Calculated properties

When LaYZnGa in Imm2 is calculated with DFT-HSE06, the DOS within ~0.4 eV of E<sub>F</sub> is 0.575 states/eV per atom.
We ran DFT-r2SCAN on Ti4SiC3 in Pm-3m and found that its DOS within ~0.4 eV of E<sub>F</sub> is 0.174 states/eV per atom, its ω<sub>max</sub>(Γ) of the simulation cell is 635.7 cm-1 and its alloy formation enthalpy from the Fm-3m parent compounds TiC and TiSi is 374.6 meV/atom.
We ran optB86b-vdW on tetragonal Ba<sub>2</sub>GeMg<sub>4</sub>Si<sub>3</sub>Sr<sub>2</sub> in #107 and found that its DOS within ~0.4 eV of E<sub>F</sub> is 0.155 states/eV per atom.
When Ag3Cd2BiO6 in C2/m (-3% biaxial strain in the (010) plane) is calculated with DFT-r2SCAN, the DOS within ~0.4 eV of E<sub>F</sub> is 0.165 states/eV per atom, the energy relative to the unstrained structure is 19.44 meV/atom and the mean in-plane stress (negative in compression) is -6.677 GPa.
When tetragonal Ge<sub>4</sub>ScV<sub>4</sub>Zr<sub>3</sub> in #107 is calculated with DFT-PBEsol, the DOS within ~0.4 eV of E<sub>F</sub> is 0.637 states/eV per atom, the G<sub>VRH</sub> is 57.75 GPa, the Young's modulus (Voigt–Reuss–Hill average) is 153.8 GPa, the elastic tensor component C<sub>11</sub> is 326.4 GPa, the elastic tensor component C<sub>12</sub> is 29.38 GPa and the elastic tensor component C<sub>13</sub> is 90.12 GPa.
When MgAl2B6 in R-3m is calculated with DFT-PBEsol, the DOS within ~0.4 eV of E<sub>F</sub> is 0.106 states/eV per atom, the G<sub>VRH</sub> is 132.8 GPa, the Young's modulus (Voigt–Reuss–Hill average) is 320.5 GPa, the ω<sub>max</sub>(Γ) of the simulation cell is 950.5 cm-1, the alloy formation enthalpy from the P6/mmm parent compounds AlB<sub>2</sub> and MgB<sub>2</sub> is -33.83 meV/atom and the Poisson's ratio from the Hill-averaged bulk and shear moduli is 0.206.
We ran GAM on tetragonal In<sub>4</sub>Sb<sub>3</sub>Se in #121 and found that its DOS within ~0.4 eV of E<sub>F</sub> is 0.299 states/eV per atom.
When In7AsSb6 in R3m is calculated with MS1, the DOS within ~0.4 eV of E<sub>F</sub> is 0.064 states/eV per atom.
When orthorhombic As<sub>3</sub>SScY<sub>3</sub> in #38 is calculated with DFT-r2SCAN, the DOS within ~0.4 eV of E<sub>F</sub> is 0.238 states/eV per atom, the ω<sub>max</sub>(Γ) of the simulation cell is 273.0 cm-1 and the alloy formation enthalpy from the Cmmm parent compounds Sc<sub>4</sub>As<sub>3</sub>S and Y<sub>4</sub>As<sub>3</sub>S is 23.70 meV/atom.
We ran DFT-r2SCAN on tetragonal Al<sub>4</sub>CuSi in #141 and found that its DOS within ~0.4 eV of E<sub>F</sub> is 0.291 states/eV per atom.
When hexagonal molybdenum monoarsenide in #187 is calculated with TM, the DOS within ~0.4 eV of E<sub>F</sub> is 0.462 states/eV per atom.
We ran r2SCAN+SOC on monoclinic NbPd<sub>8</sub>Pt<sub>2</sub>Ta in #12 and found that its DOS within ~0.4 eV of E<sub>F</sub> is 0.603 states/eV per atom.